RPBE against the same mixture gives LiIn3Bi (P4mm, #99) (compare: mixture) a RPBE energy relative to the mixture of competing phases of -1 meV/atom.
RPBE against the same mixture gives LiPtAl2 (Fm-3m) (compare: mixture) a RPBE energy relative to the mixture of competing phases of -15 meV/atom.
RPBE against the same mixture predicts that MgTiO(PO4)F (P2_12_12_1, #19) (compare: mixture) has a RPBE energy relative to the mixture of competing phases of 89 meV/atom.
RPBE against the same mixture gives Zr3Cu3Sb4 (I-43d) (compare: mixture) a RPBE energy relative to the mixture of competing phases of 193 meV/atom.
RPBE against the same mixture gives Ru3RhB6 (P-6m2) (compare: mixture) a RPBE energy relative to the mixture of competing phases of 38 meV/atom.
RPBE against the same mixture predicts that CuBe2BS4 (I-4, #82) (compare: mixture) has a RPBE energy relative to the mixture of competing phases of 39 meV/atom.
RPBE against the same mixture gives NaMg2PdPt2 (P4/mmm, #123) (compare: mixture) a RPBE energy relative to the mixture of competing phases of 67 meV/atom.
RPBE against the same mixture gives Li2NiF4 (I4/mmm, #139) (compare: mixture) a RPBE energy relative to the mixture of competing phases of 15 meV/atom.
RPBE against the same mixture gives SrPd2Zn2 (I4/mmm) (compare: mixture) a RPBE energy relative to the mixture of competing phases of 41 meV/atom.
RPBE against the same mixture predicts that BaAl2TeI6 (P1) (compare: mixture) has a RPBE energy relative to the mixture of competing phases of 0.0 meV/atom.
RPBE against the same mixture gives K2TaSbO6 (Fm-3m, #225) (compare: mixture) a RPBE energy relative to the mixture of competing phases of 54 meV/atom.